| formula | space group | system | method | result |
|---|---|---|---|---|
| VIr4Ge3 | I4/mmm | - | PBEsol | net moment 0.2 μB/atom |
| HfLu₂O₆Sr | R3̄ | under biaxial strain of +2% in the (0001) plane | PBEsol | computed smallest direct gap 3.674 eV |